First-principles data

InAl₃BP₅ (space group R3m) by PET-MAD-S 1.6 (machine-learned potential) -> Voigt–Reuss–Hill shear modulus 46.40 GPa, Young's modulus E in the Hill approximation 117.7 GPa, C11 143.4 GPa, C12 53.60 GPa, C13 44.03 GPa, C33 194.9 GPa
IrCo₅ (space group P6̄2m) by r2SCAN+rVV10 -> volume per atom 11.3 Å3/atom
Ti₅Ir (space group Cmmm) by r2SCAN+D3(BJ)-ATM -> volume per atom 15.8 Å3/atom
Zr₂Mo₂C₃N (space group R3̄m) by r²SCAN -> volumetric mass density 7.623 g/cc, nearest-neighbor distance averaged over all atoms 2.229 Å, lattice constant a 3.195 Å, lattice parameter c 31.37 Å, Mo-site bond length averaged over the 6 nearest neighbours 2.209 Å
MoFe₂Pt₃ (space group P4/mmm) by GGA-PBEsol -> lattice constant a 2.702 Å, lattice parameter c 11.44 Å, volumetric mass density 15.77 g/cc, nearest-neighbor distance averaged over all atoms 2.671 Å, distance from iron to the closest atom in its first coordination shell 2.651 Å, longest center-to-vertex distance in the Fe coordination polyhedron 2.702 Å
Ta2Nb3 (space group I4/mmm), on the lattice of Ta2Mo3 by GGA-PBEsol -> DOS within ~0.2 eV of EF 1.317 states/eV per atom, Voigt–Reuss–Hill shear modulus 54.41 GPa, Young's modulus E in the Hill approximation 152.6 GPa, C11 357.8 GPa, C12 208.9 GPa, C13 212.9 GPa
rock-salt lanthanum mononitride (space group Fm3̄m), under 9 GPa by r²SCAN (remark: doubtful: the k-mesh, or the interpolation on it, may be too coarse) -> lattice constant a 5.195 Å, volumetric mass density 7.245 g/cc, nearest-neighbor distance averaged over all atoms 2.597 Å, distance from nitrogen to the closest atom in its first coordination shell 2.597 Å, longest center-to-vertex distance in the N coordination polyhedron 2.597 Å, ΔV/V -6.115 %; vs experiment: LaN (NaCl type, Fm-3m) at ambient pressure: a = 5.295 Å; LaN (cubic, Fm-3m) at ambient pressure: density = 6.9 g/cm³ (theoretical)
CoRh₂Te₂Se₂ (space group Imma) by r²SCAN -> volume per atom 20.4 Å3/atom
ordered Hf₀.₅Zr₀.₅O₂ (space group I4₁/a), -0.5% isotropic strain within the (001) plane by GGA-PBEsol -> E(ε) − E(0) 1.163 meV/atom, avg. in-plane stress (+ = tension) -3.010 GPa
ordered Ga₀.₅Al₀.₅P₀.₅As₀.₅ (space group P3m1) by PBEsol+D3(BJ) -> me* 0.25 m0
PdNi₃B₂ (space group Fmm2), ε_[100] = -1%, uniaxial by LDA -> calculated VBM–CBM gap 0.00 eV
TaPt (space group Pmma) by optB88-vdW -> bulk modulus B 249 GPa